Simulation summary

We ran GGA-PBEsol on the band of the Si-O stretch of O bonded to Si and Zn (mixed with the Zn-O stretch of O bonded to Si and Zn; one mode per cell) at the reacting site before the step Zn-O-H* + HfCl4 → Zn-O-HfCl3* + HCl (earlier: ZnMe2 binds at O-H and loses Me as CH4, then H2O replaces the grafted group's Me with OH, releasing CH4) on α-cristobalite SiO2(101) surface with 4.9 single silanol groups per nm² (1.6 nm² cell) (remark: not checked against measurements) and found that its integrated IR absorption intensity per cell, polarised along the surface normal is 140 km/mol.